Q: What does DFT-LDA give for an indium-on-gallium substitution (site 2 of 2) in Al$_3$Ga$_4$P$_7$ (Imm2, #44) (on 1 of 8 sublattice sites)?
A: The calculated largest gap near E$_F$ is 1.454 eV and the calculated occupied-unoccupied gap is 1.454 eV.

Task: estimate the r2SCAN+rVV10 result for Ni substituting for Ag in AgCuCdGeSe4 (I-4) (1 in 4).
Answer: net spin magnetization integrated over the cell 1.074 μ_B and largest atomic spin magnetic moment 0.897 μ_B